According to PBEsol on r2SCAN+rVV10 geometries, a substrate-free HfO₂ film with a thickness of 12 cation layers, cut parallel to the (101) plane of the polar Pca21 crystal (polar axis: c, cell area: 36 Å², adsorbed H₂O: 3 per face, H⁺ moved from positive to negative face: 1) (remark: not checked against measurements) has a surface energy σ (mean of both faces, relative to the crystal and free H2O at 0 K) of -0.19 J/m^2, a relative energy ΔE taking the bulk m-phase (P21/c) and isolated H₂O at 0 K as zero of 23.7 meV per cation, an energy of the uncleaved crystal above the bulk monoclinic phase (space group P21/c) of 60.0 meV per cation and a H₂O adsorption energy per cell relative to the bare film (negative = favorable) of -10.456 eV. According to LDA on r2SCAN+rVV10 geometries, a free-standing (-101) film of 8 cation layers cut from monoclinic (P21/c) Hf0.5Zr0.5O2 (Hf and Zr in alternate planes, 1×2 cell, bare) (remark: not checked against measurements) has a surface energy σ (mean of both faces) of 1.58 J/m^2, a relative energy ΔE referenced to monoclinic P21/c bulk of 431.2 meV per cation and a magnitude of the vacuum-level step across the film of 0.00 eV. According to LDA on r2SCAN+rVV10 geometries, an M-phase (P21/c) ZrO₂ (100) film with 6 layers of metal ions and vacuum on both sides (with 1 adsorbed H₂O per face in a 28 Å² surface unit cell) (remark: the same calculation in r2SCAN+rVV10 missed its lab check) has a surface energy σ (mean of both faces, relative to the crystal and free H2O at 0 K) of 0.63 J/m^2 and a binding energy per adsorbed H₂O relative to the pristine film (negative for favorable binding) of -2.046 eV. At the LDA on r2SCAN+rVV10 geometries level, a freestanding corundum-type Al₂O₃ (α phase, R3̄c) nanosheet with (0001) faces and a thickness of 5 cation layers (pristine surface, indexed using lattice parameters 4.8, 4.8 and 13.0 Å) (remark: not checked against measurements) shows a surface energy σ (mean of both faces) of 2.03 J/m^2, an energy relative to the bulk α (corundum, R-3c) phase of 495.1 meV per cation and a magnitude of the vacuum-level step across the film of 0.01 eV.